the reaction MoO2Cl2* + SiCl3* → MoO2Cl* + SiCl4* on Mo/Si-terminated tetragonal MoSi2(110) was studied in rev-vdW-DF2, where its Mo-Cl distance in the transition state (breaking bond) equals 3.67 Å, its Cl-Si distance in the transition state (forming bond) equals 3.26 Å, its magnitude of the transition state's imaginary frequency (rigid slab) equals 46 cm-1, its net Bader charge on the adsorbate in the transition state equals -1.86 e and its zero-point correction to the forward barrier equals -0.01 eV.